{"formula": "Sc2VFeO6", "sg": "P21/c", "xc": "GAM", "remark": "doubtful: it includes the strain energy of another functional's geometry", "alloy formation enthalpy from the Pnma parent compounds ScVO3 and ScFeO3 [meV atom⁻¹]": -0.666}
{"formula": "Fe1 O12 Sc4 V3", "sg": "P-1", "xc": "DFT-PBEsol", "remark": "doubtful", "alloy formation enthalpy from the Pnma parent compounds ScVO3 and ScFeO3 [meV atom⁻¹]": -10.23}